compound & system & theory & remark & result & measured \\
\hline
Gd/CdTe(001) & - & r2SCAN with HSE06 band edges & this method failed a lab check: a barrier's change between two contacts on one III–V crystal; this method failed a lab check: a barrier's change between two nitrides or other such compounds on Si or Ge; 4f levels left out & electron barrier -0.15 eV; hole barrier 1.39 eV & - \\
monoclinic TaSe3(001)/cubic Y3Al5O12(110) contact & - & r2SCAN+rVV10 with HSE06 band edges & this method failed a lab check: a barrier's change between two metals on one substrate & electron barrier 3.28 eV; hole barrier 2.96 eV & - \\
Ni2Ga3/AlN(10-10) & - & r2SCAN with HSE06 band edges & this method failed its lab check & electron barrier 2.84 eV; hole barrier 2.77 eV & - \\
Sc3Si5/Si(111), with In segregated at the interface & - & r2SCAN with HSE06 band edges & this method failed its lab check & electron barrier 0.38 eV; hole barrier 0.74 eV & - \\
MoB on β-Ga2O3(001) & - & r2SCAN with HSE06 band edges & this method failed its lab check & electron barrier 0.35 eV; hole barrier 3.84 eV & - \\
P4/mbm Ta3B2(100) on I41/amd TbVO4(110) & - & r2SCAN+rVV10 with HSE06 band edges & this method failed a lab check: a barrier's change between two metals on one substrate; 4f levels left out & electron barrier 0.41 eV; hole barrier 4.05 eV & - \\
La(001)–BAs(110) interface & - & r2SCAN+rVV10 with HSE06 band edges & - & electron barrier 1.43 eV & - \\
orthorhombic Ti2Se(100)/rhombohedral BaTiF6(10-10) contact & - & r2SCAN+rVV10 with HSE06 band edges & this method failed a lab check: a barrier's change between two metals on one substrate & electron barrier 0.51 eV; hole barrier 6.13 eV & - \\
Si→Se substitution at the TiSi(010)/Si(110) junction interface & sheet concentration of 1.59×10¹⁴ atoms/cm² & hybrid DFT (HSE06) & an idealized interface; the same calculation in r2SCAN failed its lab check & electron barrier 0.33 eV; hole barrier 0.82 eV & - \\
TaSi2 on 4H-SiC(0001) & - & r2SCAN with HSE06 band edges & this method failed its lab check & electron barrier 1.62 eV; hole barrier 1.52 eV & TaSi2 on SiC (6H): Schottky barrier for electrons 1.8 eV ((000-1) face, n-type, C-face, as-deposited sputtered contact) \\
TiB2 on F-terminated diamond(001) & - & r2SCAN with HSE06 band edges & this method failed its lab check & electron barrier 0.39 eV; hole barrier 4.91 eV & - \\
TiGe2/AlGaN2(0001) & - & r2SCAN with HSE06 band edges & this method failed its lab check & electron barrier 1.41 eV; hole barrier 2.77 eV & - \\